Simulation summary

With TASK, we obtain for Mg₃Zn₄O₇ (#160) a calculated band gap of 2.68 eV.

With GW (G0W0 from r2SCAN), we obtain for Mn₂GeS₄ (#121) (with the lattice vectors of Mn₂GeSe₄) a calculated band gap of 3.18 eV.

Calculations on CdAgPt2In2 (P-4m2) with DFT (LDA) yield a calculated band gap of 0.00 eV.

With DFT-HSE06, we obtain for HfTaPt₁₀ (#12) (biaxially strained by -3% in the (001) plane) a calculated band gap of 0.00 eV.

Calculations on Sc₃InGa₂N₆ (#156) with GW (G0W0 from HSE06) yield a calculated band gap of 1.76 eV.

Calculations on MnTlSn (#107) with WC yield a calculated band gap of 0.00 eV.

Calculations on CsZnSbBr₄Cl₂ (#5) with DD-r2SCANH yield a calculated band gap of 4.99 eV.

Calculations on InSb₃SeTe₅ (#160) with HSE06+D3(BJ) yield a calculated band gap of 0.38 eV.

Calculations on ZnHgSe2 (P-4m2) with BEEF-vdW yield a calculated band gap of 0.00 eV.

With DFT-PBEsol, we obtain for BaLaHf₂O₆ (#123) a calculated band gap of 0.00 eV.

With DFT-HSE06, we obtain for Ti₃CoIr₂Al₆ (#65) (at p = 20 GPa) a calculated band gap of 0.00 eV.

With SCAN, we obtain for MgTiIrAl (#216) a calculated band gap of 1.08 eV.